DFT results

Formula	Symmetry	System	Method	Remark	Result
triclinic La9Pd5Pt	P1	-	r2SCAN	-	formation energy from the elements -0.75 eV/atom
WS2	-	neutral S-on-W antisite defect (SW) in a sheet, simulation box of 36 atoms	HSEsol	-	EA 4.76 eV
cubic Rh3Pt	Pm-3m	-	PET-OMat-S (machine-learned potential)	-	average volume per atom 14.4 Å³/atom
rhombohedral LiMoC2 (11-20)	R-3m	4.6 Å thick film	PBEsol	-	mean density of states in a window of roughly ±0.2 eV centred on EF 0.484 states/eV per atom
cubic NbC (110)	F-43m	3.4 Å thick film	PBE	-	average nearest-neighbor distance 2.013 angstrom; film thickness (nucleus to nucleus) 1.742 angstrom; smallest interatomic separation 2.013 angstrom
rhombohedral TiNiSi4 (11-20)	R-3m	3.6 Å thick film	PBEsol	-	surface energy σ 1.64 J/m²
cubic AgSe3	Im-3m	-	PET-OMAD-S (machine-learned potential)	-	ν (Hill average) 0.376; speed of sound (longitudinal, polycrystalline) 3.718 km s⁻¹; polycrystalline shear wave velocity 1.660 km s⁻¹; elastic Debye temperature θD 204.1 K
hexagonal Hf3Ru3BiAsP	P-6	-	PET-OMat-S (machine-learned potential)	-	compression modulus 150 GPa
orthorhombic Sc2In2AlN5 (010)	Imm2	4.6 Å thick film	AM05	-	EA 3.11 eV
tetragonal ordered Sn0.5Si0.5O2	I41md	-	r2SCAN	-	hole effective mass mh* harmonically averaged over directions 1.417 m_0; highest zone-center phonon frequency of the computed cell 885.3 1/cm
orthorhombic ordered Si0.5Ge0.5 (100)	Pmma	H-passivated thin film, t = 9.9 Å	HSE03	-	EA 3.26 eV
CdSnS2	R3m	sheet, 1 layer	PBE0@PBE	doubtful	IP 7.25 eV
rhombohedral GeBi2Se2Te2	R3m	sheet, 1-layer slab	HSEsol	doubtful	EA 4.23 eV
orthorhombic Li3Mg3Ag2	Amm2	Au dopant on a Mg site (AuMg) (site 1 of 2), x_Au = 16.7%	PBEsol	-	mean density of states in a window of roughly ±0.4 eV centred on EF 0.364 states/eV per atom
monoclinic ZrTa2C3 (100)	P21/m	11.1 Å thick film	PBEsol	-	surface energy σ 3.47 J/m²
tetragonal NiCo2S4	I41/amd	Cr dopant on a Ni site (CrNi), 1 of 4 replaced	PBEsol	-	length of lattice vector a 6.526 angstrom; lattice constant c 9.260 angstrom; average of the 4 shortest interatomic distances from the doping site 2.175 angstrom; volume change per atom 1.421 %